DFT results

[PBEsol] ordered Hf0.5Zr1.5Hg (P4mm), constrained to the HfZr3Pt2 lattice: electronic DOS in a window of about ±0.2 eV centered on the Fermi energy = 1.014 states/eV per atom
[LDA+U] ScMnCo4 (F-43m), constrained to the YMnCo4 lattice: electronic DOS in a window of about ±0.2 eV centered on the Fermi energy = 1.385 states/eV per atom, near-E_F spin polarization = -39.13 %, highest spin magnetic moment among all atomic sites = 3.330 Bohr magnetons
[r2SCAN+rVV10] Sc2NiZnSi2 (Pmm2): electronic DOS in a window of about ±0.2 eV centered on the Fermi energy = 0.480 states/eV per atom
[optB88-vdW] SnPbSi (P3m1): electronic DOS in a window of about ±0.2 eV centered on the Fermi energy = 0.171 states/eV per atom